| compound | space group | system | theory | remark | result |
|---|---|---|---|---|---|
| Ru(0001) without adsorbates | - | one impact of a neutral 25 eV H atom, at normal incidence, aiming point 0.1 Å from the highest Ru atom, line of incidence 0.10 Å from surface Ru and 1.48 Å from Ru at a depth of 2.0 Å, substrate at 0 K, depths relative to the highest substrate atom, positive into the substrate | r2SCAN molecular dynamics | the pseudopotentials make the closest collision's repulsion too high; one trajectory, not a mean; leaves out the loss to the electrons, which may be larger | depth of the projectile (at 5.3 fs) -1.84 Å; depth of the projectile (at 6.2 fs) -2.43 Å |
| reaction Rh(acac)(CO)2* → Rh(CO)2* + acac* on Al/Rh-terminated RhAl(110) | - | acac: acetylacetonate | rev-vdW-DF2 | the barrier may be too low, as DFT didn't follow the whole path | Rh-C distance in the transition state (breaking bond) 3.02 Å; magnitude of the transition state's imaginary frequency (rigid slab) 44 cm-1; net Bader charge on the adsorbate in the transition state -1.73 e; zero-point correction to the forward barrier 0.00 eV |
| layered hexagonal (held flat) GaN with compensating vacancies on 2.08% of the cation sites and compensating vacancies on 2.08% of the N sites | - | stress-free, Ga47N47 cell | r2SCAN+rVV10 | - | mean Bader charge of Ga 1.70 e; mean Bader charge of N -1.70 e |
| hexagonal tantalum nitride (TaN) | P$\bar{6}$m2, No. 187 | Ag interstitial defect | RPBE on r2SCAN geometries | not checked against measurements; a lower, disordered structure isn't counted; it pushes an atom of N off its site | solution energy (against bulk Ag) 13.63 eV |
| gaseous AsO⁻ | - | triplet, anion of: arsenic monoxide | ωB97X-D3(BJ) | - | zero-point energy 0.055 eV; harmonic wavenumber 883 cm-1 |
| aqueous equilibrium [Bi(C3H4N2)(H2O)7]³⁺ ⇌ [Bi(C3H4N2)(OH)(H2O)4]²⁺ + 2 H2O + H⁺ | - | ligand, in any protonation state: pyrazole | LC-ωPBE-D3(BJ)/SMD//B3LYP-D4 with no outer waters and a literature proton hydration energy | the same calculation in ωB97M-V/SMD missed its lab check; the method's mean absolute error on like measurements is 4.1 log units | pKa at 25 °C -2.5 |
| dangling bond on a silicon atom with two nitrogen and one oxygen nearest neighbors, in the vicinity of the Si$_2$N$_2$O/Si(001) interface | - | 3.4 Å into the amorphous Si2N2O from interface 2, total charge 0, reaction: Si-H + H2O → Si-OH + H2 | HISS | one path at one site in one model; not checked against measurements | energy of the initial state relative to the neutral passivated site alone and H2O in the gas 0.46 eV; energy of the transition state relative to the neutral passivated site alone and H2O in the gas 2.52 eV; energy of the final state relative to the neutral passivated site alone and H2O in the gas -0.04 eV |
| HfO2/SiO2 on Si(001) (model 2) | - | Hf atom (bonded to 6 O at 1.96 to 2.19 Å; 1.2 Å into the amorphous HfO2 from the SiO2/HfO2 interface nearest the channel's lower face) in a stack | PBEsol ΔSCF on HSE06 geometries | atoms' shifts narrowly missed their lab check; one small model of the interface; a final state kept from drawing electrons into an empty level; the frozen core made Hf's shifts 21% too large in test molecules | core-level Hf 4f binding-energy shift (relative to the mean line inside the amorphous HfO2) -0.16 eV; initial-state part of the Hf 4f shift (relative to the mean line inside the amorphous HfO2) -0.31 eV; final-state (screening) part of the Hf 4f shift (relative to the mean line inside the amorphous HfO2) 0.15 eV |
| alpha-NbO2 | I41/a | H on O's site, on the 16f site with 3 Nb neighbours at a mean 2.04 Å | DD-RSH-CAM | may be too shallow; a charge may not be stable; this method missed its lab check on levels | emission width at 300 K (hole capture at charge 0) 0.48 eV |
| gaseous CuHCl⁺ | - | singlet, rearranged, cation of: chlorohydridocopper | ωB97X-D3(BJ) | - | harmonic wavenumber (mode 1 of 3 in ascending order) 262 cm-1; harmonic wavenumber (mode 2 of 3 in ascending order) 548 cm-1; harmonic wavenumber (mode 3 of 3 in ascending order) 2920 cm-1 |
| Si-O scission by HF (aqueous, HSQ cluster model SiH(OH)$_2$-OSiH$_3$) | - | associative pathway, 3 additional explicit waters, etchant concentration 1 mol/L | DLPNO-CCSD(T)/CBS//B3LYP-D4 plus ωB97M-V/SMD solvation | this method missed its lab check; in ωB97M-V/SMD it lies below a neighboring minimum, so is no barrier from that side | Gibbs energy of the second transition state relative to the separated reactants (H transfer, 25 °C) 47.9 kJ/mol; Gibbs energy of the third transition state relative to the separated reactants (Si-O breaks, 25 °C) 34.9 kJ/mol |
| the reaction MoI4* + Si* → MoI3* + SiI* on Si-terminated tetragonal MoSi2(112) | - | - | RPBE//rev-vdW-DF2 | a lower path, on which other bonds change too, may exist | activation barrier from the separately adsorbed reactants 0.94 eV |